Calculated properties

Calculations on YNbN2 [R3m] with r2SCAN yield a proportion of the positive part of the thermal expansion coefficient α at room temperature cancelled by phonons with Grüneisen parameter γ < 0, from the r2SCAN functional of 0.00 % and an α_V/3 at room temperature (r2SCAN, full QHA) of 5.6 10⁻⁶/K.